Computed values

| Formula | Space group | Theory | Remark | Result |
|---|---|---|---|---|
| Ba3TiSn2O9 | P-3m1 | AM05 | doubtful | direction-averaged hole mass mh (harmonic mean) 1.062 m_0 |
| Zr3Ge3N8 | R-3m | PBEsol | - | direction-averaged hole mass mh (harmonic mean) 0.670 m_0; shear modulus (VRH average) 75.89 GPa; isotropic Young's modulus in the Voigt–Reuss–Hill (VRH) scheme 202.7 GPa; C11 318.2 GPa; C12 151.8 GPa |
| Hf2ZrPtS8 | C2/m | PBEsol | doubtful: the gap is so narrow that the bands may be inverted | direction-averaged hole mass mh (harmonic mean) 0.538 m_0 |
| Ba2CaSnTe4 | P2/m | PBEsol | doubtful | direction-averaged hole mass mh (harmonic mean) 0.623 m_0 |
| CaCdOSe | P63mc | r²SCAN | - | direction-averaged hole mass mh (harmonic mean) 0.425 m_0 |
| YAlOSe2 | P4/nmm | TASK | - | direction-averaged hole mass mh (harmonic mean) 0.546 m_0 |
| LaYIn2S6 | Pmn21 | LDA | - | direction-averaged hole mass mh (harmonic mean) 0.528 m_0 |
| Sr2As2O2Te2Se | C2/m | AK13 | - | direction-averaged hole mass mh (harmonic mean) 0.294 m_0 |